Computed values

PET-MAD-S 1.6 (machine-learned potential) predicts that TiTaNb2 (Fm-3m) has a longitudinal speed of sound in a polycrystal of 3.965 km/s, a transverse speed of sound in a polycrystal of 1.424 km/s and an elastic Debye temperature of 184.2 K.
DFT (PBEsol) predicts that orthorhombic NaLi₅S₃ (Imm2) has a longitudinal speed of sound in a polycrystal of 6.392 km/s, a transverse speed of sound in a polycrystal of 3.733 km/s and an elastic Debye temperature of 484.0 K.
DFT (PBEsol) gives cubic In₄SbN₃ (P4̄3m) a longitudinal speed of sound in a polycrystal of 4.338 km/s, a transverse speed of sound in a polycrystal of 1.898 km/s and an elastic Debye temperature of 237.4 K.